{"compound": "zirconium tantalum carbide (ZrTa2C3)", "space_group": "C2/c, No. 15", "method": "revPBE", "remark": "doubtful: it includes the strain energy of another functional's geometry", "energy relative to the Immm order [meV/atom]": 0.168}